Simulation summary

Formula	Symmetry	System	Method	Remark	Defect formation energy [eV]
Li2HOCl	P4mm	neutral Cl vacancy, 40-atom cell, from the pure elements	PET-OMat-S (machine-learned potential)	doubtful: it includes the strain energy of another functional's geometry	4.26
Ge<sub>7</sub>Si<sub>3</sub>	Cm, no. 8	neutral Si on the Ge site (site 4 of 7), 30-atom cell, Si-rich	PBEsol	-	0.04
TaW<sub>5</sub>Mo<sub>2</sub>	I4/mmm, no. 139	neutral Mo vacancy, 32-atom cell, from the pure elements	PBEsol	-	4.15
Y<sub>3</sub>As<sub>2</sub>Bi	P-3m1, no. 164	neutral Bi on the As site, 24-atom cell, from the pure elements	PBEsol	-	1.60
GaBAs<sub>2</sub>	Fmm2, no. 42	neutral Cu interstitial, 32-atom cell, from the pure elements	PBEsol	-	2.19
Hf5Ti5Ge6	Amm2	neutral Ge vacancy (site 3 of 4), 32-atom cell, from the pure elements	rev-vdW-DF2	doubtful: it includes the strain energy of another functional's geometry	3.90
NbCuSe2	P63mc	neutral Cu interstitial, 32-atom cell, from the pure elements	rVV10	doubtful: it includes the strain energy of another functional's geometry	1.85
YPt<sub>2</sub>Al<sub>3</sub>	P-3m1, no. 164	neutral Pt vacancy, 54-atom cell, from the pure elements	r2SCAN	-	2.60
CsRbTe	P4/nmm, no. 129	neutral Te vacancy, 24-atom cell, from the pure elements	HSE06	doubtful: it includes the strain energy of another functional's geometry	3.92
La<sub>2</sub>MnZnN	P4/mmm, no. 123	neutral La vacancy, 30-atom cell, from the pure elements	r2SCAN	-	3.30
Nb<sub>3</sub>Se<sub>5</sub>	P1, no. 1	neutral Se vacancy (site 7 of 10), 48-atom cell, Nb-rich	optB88-vdW	doubtful: it includes the strain energy of another functional's geometry	1.56
InNiSb	F-43m, no. 216	neutral In vacancy, 24-atom cell, from the pure elements	PBEsol	-	0.81